Calculated properties

Calculations on interstitial Co diffusion in Zr (space group P63/mmc, hexagonal) with r²SCAN (remark: not checked against measurements; a lower path may be missing) yield an E_sol of Co at the highest saddle point (μ_Co = E_bulk) of 1.24 eV. With PBEsol on r2SCAN geometries, we obtain for Ta migration by the interstitial mechanism in WSi2 (space group I4/mmm) (remark: not checked against measurements; may not be converged with the cell's size) an E_sol of Ta at the highest saddle point (μ_Ta = E_bulk) of 9.85 eV. With r²SCAN, we obtain for interstitial Ge diffusion in MoSi2 (space group I4/mmm, tetragonal) (remark: not checked against measurements; may not be converged with the cell's size; a lower, disordered structure isn't counted) an E_sol of Ge at the highest saddle point (μ_Ge = E_bulk) of 6.89 eV. With PBEsol on r2SCAN geometries, we obtain for interstitial Al diffusion in TiB2 (space group P6/mmm, hexagonal) (remark: not checked against measurements; may not be converged with the cell's size) an E_sol of Al at the highest saddle point (μ_Al = E_bulk) of 11.73 eV.